hybrid DFT (HSE06) predicts that tetragonal Rb3MnO4 (space group No. 121) (fixed K3MnO4 cell) has a net spin moment of 0.25 μB/atom.

DFT (PBEsol) gives rhombohedral V2TiTa2C5 (space group No. 160) a density of 9.582 g/cm³, a mean nearest-neighbor separation of 2.130 Å, an a of 3.050 Å, a unit cell dimension c of 36.89 Å and an average distance from the V site to its 6 nearest neighbors of 2.108 Å.

hybrid DFT (HSE06) gives orthorhombic Ti8P2Sb5As (space group No. 42) a calculated energy band gap of 0.00 eV.

rev-vdW-DF2 gives triclinic AsF4 (space group No. 1) a calculated energy band gap of 4.41 eV.